We ran r2SCAN meta-GGA on GaAs (F-43m) with 6.25% of the As atoms replaced by Ge (1.4×10²¹ cm⁻³) (non-SOC calculation, ordered array of neutral impurities, host at its undoped r2SCAN lattice constants) (remark: not checked against measurements) and found that its penetration of the Fermi level into the valence band of the impurity-free host with as many holes in a uniform negative background is 0.346 eV.
We ran HSE06 on r²SCAN geometries on bulk Ge (Fd-3m) containing B_Ge defects at a site fraction of 1.85% (8.1×10²⁰ cm⁻³) (periodic arrangement of neutral dopant atoms, undoped bulk r2SCAN cell dimensions, without spin-orbit coupling, E_CBM evaluated at L) (remark: not checked against measurements) and found that its depth of E_F below the valence-band edge for rigid undoped-host bands with the same hole count is 0.358 eV and its rigid-band density of states at the Fermi level of the undoped host at the same hole concentration is 3.7e+21 per eV per cm³.
We ran r2SCAN meta-GGA on bulk Si (Fd-3m) containing In_Si defects at a site fraction of 1.56% (7.7×10²⁰ cm⁻³) (non-SOC calculation, ordered array of neutral impurities, host at its undoped r2SCAN lattice constants) (remark: not checked against measurements) and found that its depth of E_F below the valence-band edge for rigid undoped-host bands with the same hole count is 0.257 eV and its rigid-band density of states at the Fermi level of the undoped host at the same hole concentration is 4.7e+21 per eV per cm³.
We ran LAK on r²SCAN geometries on SiGe (F-43m) with Ga on 0.926% of the Si sites (2.2×10²⁰ cm⁻³) (ordered alloy, periodic array of neutral dopants, at the undoped r2SCAN lattice, no spin-orbit coupling) (remark: not checked against measurements) and found that its depth of E_F below the valence-band edge for rigid undoped-host bands with the same hole count is 0.134 eV and its rigid-band density of states at the Fermi level of the undoped host at the same hole concentration is 2.5e+21 per eV per cm³.
We ran TASK on r²SCAN geometries on 3C-SiC:Ga (F-43m, 1.56% of Si sites, [Ga] = 7.6×10²⁰ cm⁻³) (non-SOC calculation, ordered array of neutral impurities, host at its undoped r2SCAN lattice constants) (remark: not checked against measurements) and found that its penetration of the Fermi level into the valence band of the impurity-free host with as many holes in a uniform negative background is 0.100 eV.
When heavily Ga-doped Si3Ge (P-4m2) with 2.08% substitution on the Si sublattice (7.5×10²⁰ cm⁻³) (ordered alloy, periodic array of neutral dopants, site beside 2 Si and 2 Ge, at the undoped r2SCAN lattice, site symmetry mm2, no spin-orbit coupling) is calculated with TASK on r²SCAN geometries (remark: not checked against measurements; another form is close in energy, and other methods may prefer it), the depth of E_F below the valence-band edge for rigid undoped-host bands with the same hole count is 0.318 eV and the rigid-band density of states at the Fermi level of the undoped host at the same hole concentration is 4e+21 per eV per cm³.
When heavily boron-doped 3C-SiC (F-43m, doping concentration 3.0×10²¹ cm⁻³, 6.25% Si-site substitution) (non-SOC calculation, ordered array of neutral impurities, host at its undoped r2SCAN lattice constants) is calculated with LAK on r²SCAN geometries (remark: not checked against measurements), the penetration of the Fermi level into the valence band of the impurity-free host with as many holes in a uniform negative background is 0.265 eV.
We ran TASK on r²SCAN geometries on InAs (F-43m) with Cd on 1.56% of the In sites (2.8×10²⁰ cm⁻³) (periodic array of neutral dopants, at the undoped r2SCAN+rVV10 lattice, no spin-orbit coupling) (remark: not checked against measurements) and found that its penetration of the Fermi level into the valence band of the impurity-free host with as many holes in a uniform negative background is 0.119 eV.
We ran LAK on r²SCAN+rVV10 geometries on 2H-WS2 (P63/mmc) with Ta on 3.12% of the W sites (5.7×10²⁰ cm⁻³) (bulk layered crystal, periodic array of neutral dopants, at the undoped r2SCAN+rVV10 lattice, no spin-orbit coupling) (remark: not checked against measurements) and found that its depth of E_F below the valence-band edge for rigid undoped-host bands with the same hole count is 0.368 eV and its rigid-band density of states at the Fermi level of the undoped host at the same hole concentration is 2.6e+21 per eV per cm³.
We ran HSE06 on r²SCAN geometries on GaN (P63mc) with Mg on 2.08% of the Ga sites (9.2×10²⁰ cm⁻³) (periodic array of neutral dopants, at the undoped r2SCAN lattice, no spin-orbit coupling) (remark: not checked against measurements) and found that its VBM position above E_F is 0.136 eV and its Fermi level position below the conduction band minimum is 3.311 eV.
We ran r2SCAN meta-GGA on Ge-doped InAs (F-43m, 2.8×10²⁰ cm⁻³, 1.56% of As sites substituted) (regular array of uncharged dopant atoms, r2SCAN+rVV10-optimized cell of the undoped host, spin-orbit effects omitted) (remark: not checked against measurements) and found that its penetration of the Fermi level into the valence band of the impurity-free host with as many holes in a uniform negative background is 0.115 eV.
When 2H-MoTe2:Ta (P63/mmc, [Ta] = 4.1×10²⁰ cm⁻³, 3.12% of Mo sites) (layered bulk, neutral dopants in a periodic supercell, undoped r2SCAN+rVV10 lattice parameters, without SOC) is calculated with LAK on r²SCAN+rVV10 geometries (remark: not checked against measurements; the sampled k-points may miss some valleys), the VBM position above E_F is 0.075 eV and the Fermi level position below the conduction band minimum is 0.998 eV.
We ran LAK on r²SCAN geometries on diamond:B (Fd-3m host, 1.56% B occupancy of the C sites, 2.8×10²¹ dopants per cm³) (non-SOC calculation, ordered array of neutral impurities, host at its undoped r2SCAN lattice constants) (remark: not checked against measurements) and found that its VBM position above E_F is 0.506 eV and its Fermi level position below the conduction band minimum is 5.122 eV.
When heavily In-doped Si3Ge (P-4m2) with 6.25% substitution on the Ge sublattice (7.5×10²⁰ cm⁻³) (chemically ordered alloy, periodic neutral impurities, r2SCAN lattice of the undoped host, spin-orbit coupling neglected) is calculated with TASK on r²SCAN geometries (remark: not checked against measurements), the VBM position above E_F is 0.289 eV and the Fermi level position below the conduction band minimum is 0.935 eV.
When 2H-WSe2:Ta (P63/mmc, [Ta] = 5.0×10²⁰ cm⁻³, 3.12% of W sites) (layered bulk, neutral dopants in a periodic supercell, undoped r2SCAN+rVV10 lattice parameters, without SOC) is calculated with TASK on r²SCAN+rVV10 geometries (remark: not checked against measurements), the depth of E_F below the valence-band edge for rigid undoped-host bands with the same hole count is 0.265 eV and the rigid-band density of states at the Fermi level of the undoped host at the same hole concentration is 4.3e+21 per eV per cm³.
We ran r²SCAN on r²SCAN+rVV10 geometries on 2H-MoS2 (P63/mmc) with Ta on 2% of the Mo sites (3.7×10²⁰ cm⁻³) (bulk layered crystal, periodic array of neutral dopants, at the undoped r2SCAN+rVV10 lattice, no spin-orbit coupling) (remark: not checked against measurements) and found that its depth of E_F below the valence-band edge for rigid undoped-host bands with the same hole count is 0.241 eV and its rigid-band density of states at the Fermi level of the undoped host at the same hole concentration is 2.3e+21 per eV per cm³.
When Tl-doped Si (Fd-3m, 3.12 at.% substitutional Tl, 1.5×10²¹ cm⁻³) (non-SOC calculation, ordered array of neutral impurities, host at its undoped r2SCAN lattice constants) is calculated with HSE06 on r²SCAN geometries (remark: not checked against measurements), the depth of E_F below the valence-band edge for rigid undoped-host bands with the same hole count is 0.394 eV and the rigid-band density of states at the Fermi level of the undoped host at the same hole concentration is 6.3e+21 per eV per cm³.
When InAs (F-43m) with 6.25% of the In atoms replaced by Mg (1.1×10²¹ cm⁻³) (regular array of uncharged dopant atoms, r2SCAN+rVV10-optimized cell of the undoped host, spin-orbit effects omitted) is calculated with r2SCAN meta-GGA (remark: not checked against measurements), the depth of E_F below the valence-band edge for rigid undoped-host bands with the same hole count is 0.282 eV and the rigid-band density of states at the Fermi level of the undoped host at the same hole concentration is 6.3e+21 per eV per cm³.